DFT results

We ran HSE06 on r2SCAN geometries on Be on Al's site at the As core of the 90° Shockley partial in AlAs [F-43m] (Burgers vector 1/6⟨112⟩, line along ⟨110⟩, glide plane (111), core structure: glide set, with the double-period reconstruction, one defect per 16.1 Å of line) (remark: not checked against measurements) and found that its lowest-formation-energy charge state in the dislocation core, E$_F$ at midgap is -1 e and its equilibrium charge state q in the bulk for E$_F$ = E$_{VBM}$ + E$_g$/2 is -1 e.